Calculated properties

Ru in P63/mmc, step along [-12-10] on the (10-10) surface, unreconstructed, terrace ending in a close pair of planes, one layer high, from the vicinal (40-41) surface with terraces 16.9 Å wide, second lowest-energy edge termination in PBEsol, whose least coordinated atom is Ru with 6 neighbours
functional: GGA-PBEsol
decrease in step formation energy per step period upon structural relaxation: 296 meV
number of extra broken bonds per step period relative to the terraces (3.15 Å cutoff): 3
period along the step edge: 2.69 Å
step height h: 2.33 Å